## CH3CH2CH2CH2 adsorbed on Al-terminated Ni2Al3(10-11)
optB88-vdW//rev-vdW-DF2 results
remark: the same calculation in rev-vdW-DF2 missed its lab check
formation energy (against CH4(g) and H2(g)): 1.52 eV

## AlH(CH3) on Al/Rh-terminated RhAl(110) with 5.9 preadsorbed Cl atoms/nm², surface cell area 1.01 nm²
optB88-vdW//rev-vdW-DF2 results
remark: the same calculation in rev-vdW-DF2 missed its lab check on clean surfaces
formation energy (against Al(s) and CH4(g)): -1.47 eV

## oxygen interstitial defect in amorphous In-Ga-Zn oxide of metal composition In:Ga:Zn = 3:1:1, at a site where it rests at charge 0 as a peroxide ion, with O bonded to Zn at 2.00 Å, In at 2.19 Å, In at 2.21 Å, and O bonded to In at 2.33 Å, In at 2.42 Å, Zn at 2.50 Å, In at 2.55 Å, Fermi level at the conduction band minimum, against ½O2
HSE06 (relaxed in HSE06) results
remark: a learned potential made the glass; not checked against measurements, and a related check on crystals missed; one site in one model; includes a lasting rearrangement of the glass
formation energy (charge -2): -0.47 eV

## N vacancy close to the SiO2/Al0.25Ga0.75N interface for the two polar orientations of Al0.25Ga0.75N, 5.9 Å into the Al0.25Ga0.75N from interface 2, the N face, (000-1), of Al0.25Ga0.75N against SiO2, at a site bonded to 2 Al + 2 Ga, Fermi level at the VBM of Al0.25Ga0.75N, against N2 molecules
r²SCAN results
remark: one site in one model; not checked against measurements
formation energy (charge +1): 2.46 eV
formation energy (charge 0): 5.08 eV
formation energy (charge -1): 8.01 eV

## Ge_i near the HfO2/SiO2/Si0.75Ge0.25(001) interface (Si0.75Ge0.25 strained to Si), 0.9 Å into the Si0.75Ge0.25 from interface 4, the lower (001) face of Si0.75Ge0.25 against SiO2, bonded to 3 O at charge +2, bonded to 2 Si at charge -1, Fermi level at the VBM of Si0.75Ge0.25, against Ge
HSE results
remark: one site in one model; its depth differs with its charge; not checked against measurements
formation energy (charge +2): 2.45 eV

## O-site N in amorphous In-Ga mixed oxide ([In]:[Ga] = 1:5), 3-site average, defect anion coordination 1 In + 2 Ga, EF = EC, chemical potentials from ½N2 and ½O2
HSE results
remark: a learned potential made the glass; not checked against measurements, and a related check on crystals missed
formation energy (charge -1): 3.57 eV

## Zr(cyclo[CCHCHCHCH])CpCl2 adsorbed on Si-terminated ZrSi2(021) (axes c < a < b)
rev-vdW-DF2 results
remark: this method missed its lab check
formation energy (against Zr(s), CH4(g), HCl(g) and H2(g)): 5.06 eV

## N substituting for C close to the interface of SiO2 with the polar 4H-SiC surfaces, 3.9 Å into the 4H-SiC from interface 1, the Si face, (0001), of 4H-SiC against SiO2, at a site bonded to 4 Si, Fermi level at the VBM of 4H-SiC, against N2 molecules and graphite
HSE results
remark: one site in one model; a charge may be bound only by the small cell; not checked against measurements
formation energy (charge 0): 0.82 eV

## HCO adsorbed on (321)-oriented molybdenum after prior adsorption of 2.4 C₅H₅ groups per nm², surface cell area 1.67 nm²
r2SCAN+rVV10//rev-vdW-DF2 results
remark: the same calculation in rev-vdW-DF2 missed its lab check on clean surfaces; the layer rearranges into a lower form than its reference
formation energy (against CH4(g), H2O(g) and H2(g)): 0.37 eV

## As on Si's site near the interface of pseudomorphic Si0.75Ge0.25 on Si(001), 2.1 Å into the Si0.75Ge0.25 from interface 1, at a site bonded to 4 Si, Fermi level at the VBM of Si0.75Ge0.25, against grey As and Si
HSE results
remark: one site in one model; not checked against measurements
formation energy (charge +1): -0.23 eV

## Hf(CH3O)(MeCp)2(NH2) adsorbed on Hf/N-terminated HfN(100)
r2SCAN+rVV10//rev-vdW-DF2 results
remark: the same calculation in rev-vdW-DF2 missed its lab check
formation energy (against Hf(s), CH4(g), H2O(g), NH3(g) and H2(g)): 8.09 eV

## adsorbed cyclic C(CC)CHCHCHCH on the RuAl(110) surface exposing both Al and Ru
rev-vdW-DF2 results
remark: this method missed its lab check
formation energy (against CH4(g) and H2(g)): 7.31 eV